Computed values

1. Sr2Au4Sn3Ge (P-4m2): r2SCAN plasma energy ħω_p 4.67 eV, Fermi velocity v_F (rms) 7.33 ×10⁵ m/s, bulk resistivity × electron mean free path 17.4 ×10⁻¹⁶ Ω m², plasma frequency along the direction where it is lowest 3.61 eV, ω_p,max 5.11 eV, ρ × λ (best axis) 14.3 ×10⁻¹⁶ Ω m²
2. AlPtZr (#62): r2SCAN plasma energy ħω_p 3.52 eV, Fermi velocity v_F (rms) 4.07 ×10⁵ m/s, bulk resistivity × electron mean free path 17.0 ×10⁻¹⁶ Ω m², plasma frequency along the direction where it is lowest 2.71 eV, ω_p,max 4.65 eV, ρ × λ (best axis) 9.81 ×10⁻¹⁶ Ω m²
3. Y3PdAl3Si2 (P-62m): r2SCAN plasma energy ħω_p 3.08 eV, Fermi velocity v_F (rms) 4.38 ×10⁵ m/s, bulk resistivity × electron mean free path 24.3 ×10⁻¹⁶ Ω m², plasma frequency along the direction where it is lowest 2.71 eV, ω_p,max 3.26 eV, ρ × λ (best axis) 21.8 ×10⁻¹⁶ Ω m²
4. La2Ir3PdSb4 (P-4m2): r2SCAN plasma energy ħω_p 3.64 eV, Fermi velocity v_F (rms) 4.33 ×10⁵ m/s, bulk resistivity × electron mean free path 17.4 ×10⁻¹⁶ Ω m², plasma frequency along the direction where it is lowest 2.43 eV, ω_p,max 4.12 eV, ρ × λ (best axis) 13.9 ×10⁻¹⁶ Ω m²
5. Sn4Rh2Ni (#166): r2SCAN plasma energy ħω_p 5.32 eV, Fermi velocity v_F (rms) 7.12 ×10⁵ m/s, bulk resistivity × electron mean free path 13.3 ×10⁻¹⁶ Ω m², plasma frequency along the direction where it is lowest 3.29 eV, ω_p,max 6.08 eV, ρ × λ (best axis) 10.2 ×10⁻¹⁶ Ω m²
6. Ta3Pd2 (I4/mmm): r2SCAN plasma energy ħω_p 5.03 eV, Fermi velocity v_F (rms) 4.86 ×10⁵ m/s, bulk resistivity × electron mean free path 10.3 ×10⁻¹⁶ Ω m², plasma frequency along the direction where it is lowest 3.34 eV, ω_p,max 5.69 eV, ρ × λ (best axis) 8.07 ×10⁻¹⁶ Ω m²
7. Sr5Ag2Sn (I4/mcm): r2SCAN plasma energy ħω_p 1.73 eV, Fermi velocity v_F (rms) 2.90 ×10⁵ m/s, bulk resistivity × electron mean free path 51.7 ×10⁻¹⁶ Ω m², plasma frequency along the direction where it is lowest 1.71 eV, ω_p,max 1.76 eV, ρ × λ (best axis) 51.4 ×10⁻¹⁶ Ω m²
8. Ga3La3Ge2 (#63): r2SCAN plasma energy ħω_p 2.47 eV, Fermi velocity v_F (rms) 3.44 ×10⁵ m/s, bulk resistivity × electron mean free path 30.3 ×10⁻¹⁶ Ω m², plasma frequency along the direction where it is lowest 2.32 eV, ω_p,max 2.58 eV, ρ × λ (best axis) 28.7 ×10⁻¹⁶ Ω m²
9. Be5Fe (#216): r2SCAN plasma energy ħω_p 2.34 eV, Fermi velocity v_F (rms) 2.41 ×10⁵ m/s, bulk resistivity × electron mean free path 23.1 ×10⁻¹⁶ Ω m²
10. Cu6ZrSc (#25): r2SCAN plasma energy ħω_p 4.07 eV, Fermi velocity v_F (rms) 4.41 ×10⁵ m/s, bulk resistivity × electron mean free path 14.0 ×10⁻¹⁶ Ω m², plasma frequency along the direction where it is lowest 3.56 eV, ω_p,max 4.79 eV, ρ × λ (best axis) 10.4 ×10⁻¹⁶ Ω m²
11. Sc6Au2ON (Fm-3m): r2SCAN plasma energy ħω_p 2.26 eV, Fermi velocity v_F (rms) 1.90 ×10⁵ m/s, bulk resistivity × electron mean free path 20.7 ×10⁻¹⁶ Ω m²
12. Ga4AgBa3 (#59): r2SCAN plasma energy ħω_p 2.24 eV, Fermi velocity v_F (rms) 4.35 ×10⁵ m/s, bulk resistivity × electron mean free path 44.9 ×10⁻¹⁶ Ω m², plasma frequency along the direction where it is lowest 0.85 eV, ω_p,max 3.10 eV, ρ × λ (best axis) 24.1 ×10⁻¹⁶ Ω m²